Calculated properties

| Formula | System | Functional | Remark | Result |
|---|---|---|---|---|
| (2×1)-reconstructed Si(100) carrying one Cl on every dimer atom | etch step (*Si)2GeCl2 + Cl2(g) → (*Si)GeCl3 + *SiCl (Cl2 breaking the Ge-Si back bond; once the site has reacted with 1 Cl2; Ge in place of the reacting Si atom), 1.18 nm² surface cell | transition-state theory on r²SCAN+rVV10 | this method missed its lab check on barriers; a lower path may exist; includes the strain of a crowded layer | log10 of the reaction rate per free site (s⁻¹) from the gas at 1 Torr and 25 °C -4.9; log10 of the reaction rate per free site (s⁻¹) from the gas at 1 Torr and 250 °C -1.8; log10 of the reaction rate per free site (s⁻¹) from the gas at 1 Torr and 600 °C -0.1; log10 k<sub>ads</sub>→TS (s⁻¹) at 25 °C, adsorbed state as reactant 2.1; log10 k<sub>ads</sub>→TS (s⁻¹) at 250 °C, adsorbed state as reactant 6.1 |
| alpha-cristobalite SiO<sub>2</sub> (101) surface, single silanol coverage 4.9 /nm² | reaction O-SiH2(NHtBu)* + NH3 → O-SiH2(NH2)* + tBuNH2 (co-reactant's ligand exchange; following O-H* + SiH2(NHtBu)2 → O-SiH2(NHtBu)* + tBuNH2; the grafted Si is bonded to one O of the surface), 1.63 nm² surface cell | transition-state theory on ωB97M-V//r²SCAN+rVV10 | r2SCAN+rVV10 missed its lab check on barriers; a higher saddle may lie on the way; a lower path may exist; the products lie above the transition state | log10 of the reaction rate per free site in s⁻¹ from the gas at 1 Torr and 100 °C -3.7; log10 of the reaction rate per free site in s⁻¹ from the gas at 1 Torr and 200 °C -2.7; log10 of the reaction rate per free site in s⁻¹ from the gas at 1 Torr and 300 °C -2.1; log10 of the reaction rate per free site in s⁻¹ from the gas at 1 Torr and 400 °C -1.6; log10 k<sub>ads</sub>→TS (k in s⁻¹) at 100 °C -0.4; log10 k<sub>ads</sub>→TS (k in s⁻¹) at 200 °C 2.1 |